First-principles data

With transition-state theory on optB88-vdW//r2SCAN+rVV10, we obtain for the reaction [C4H12NSi]* + Ru(chd)(CO)3 → [C4H12NSi]Ru(chd)(CO)2* + CO (Ru(chd)(CO)3 = tricarbonyl(1,3-cyclohexadiene)ruthenium) at a full inhibitor layer of bis(dimethylamino)dimethylsilane (bound by SiMe2(NMe2)2 + H* → SiC4H12N* + C2H7N; 2.1 per nm²), less one molecule per cell, on a-SiO2 slab with 4.1 surface OH per nm² (10 Pa gas pressure, 1.45 nm² cell) (remark: not checked against measurements; an unconfirmed saddle; one patch of a glass that a learned potential made; the reference layer relaxed to a lower form; the slab has a lower form; with estimated vibrations) a log10 of the rate constant of the reaction from the adsorbed state in s⁻¹ (250 °C) of -5.0.
Calculations on the reaction O-[C3H9Si]* + HfCl4 → O-HfCl3* + [C3H9Si]Cl at a full inhibitor layer of (dimethylamino)trimethylsilane (bound by SiMe3(NMe2) + H* → SiC3H9* + C2H7N; 2.5 per nm²) on a-HfO2 slab with 6.7 surface OH per nm² (10 Pa gas pressure, 1.19 nm² cell) with transition-state theory on rev-vdW-DF2//r2SCAN+rVV10 (remark: not checked against measurements; one patch of a glass that a learned potential made; with estimated vibrations) yield a log10 of the rate constant of the reaction from the adsorbed state in s⁻¹ (250 °C) of 3.2.
Calculations on the reaction aniline → C6H6N* + H* (by C-H scission) on clean tungsten (110) surface (10 Pa gas pressure, 1.13 nm² cell) with transition-state theory on optB88-vdW//r2SCAN+rVV10 (remark: r2SCAN+rVV10 missed its lab check on sticking probabilities; with estimated vibrations) yield a log10 of the rate constant of the reaction from the adsorbed state in s⁻¹ (250 °C) of 6.1.
Calculations on the reaction N-[C6H12BO2]* + MoO2Cl2 → N-MoOCl2(O[C6H12BO2])* at a full inhibitor layer of pinacolborane (bound by HBpin + H* → BC6H12O2* + H2; 1.7 per nm²) on non-crystalline Si3N4 with 4.3 surface NH2 and 4.3 surface NH per square nanometer (10 Pa gas pressure, 1.16 nm² cell) with transition-state theory on rev-vdW-DF2//r2SCAN+rVV10 (remark: not checked against measurements; its edge-sharing tetrahedra may be unusually reactive; one patch of a glass that a learned potential made; the slab has a lower form; with estimated vibrations) yield a log10 of the rate constant of the reaction from the adsorbed state in s⁻¹ (400 °C) of 2.1.
Calculations on the reaction Hf(OtBu)4 → Hf(OtBu)3* + OtBu* (Hf(OtBu)4 = tetrakis(tert-butoxo)hafnium) at a full inhibitor layer of 3-hexyne (bound by hexyne → C6H9* + ½ H2; 3.2 per nm²) on clean ruthenium (0001) surface (10 Pa gas pressure, 1.57 nm² cell) with transition-state theory on optB88-vdW//r2SCAN+rVV10 (remark: not checked against measurements; from a constrained structure, not a true saddle; the inhibitors move aside, over an unknown barrier; with estimated vibrations) yield a log10 of the rate constant of the reaction from the adsorbed state in s⁻¹ (250 °C) of -39.9.
Calculations on the reaction O-H* + SiHCl3 → O-SiCl3* + H2 on a-Al2O3 slab with 7.2 surface OH per nm² (10 Pa gas pressure, 1.11 nm² cell) with transition-state theory on rev-vdW-DF2//r2SCAN+rVV10 (remark: this method missed its lab check on sticking probabilities; a higher saddle may lie on the way; includes a surface proton's move; one patch of a glass that a learned potential made; other bonds change too; the slab has a lower form; with estimated vibrations) yield a log10 of the rate constant of the reaction from the adsorbed state in s⁻¹ (250 °C) of 7.8.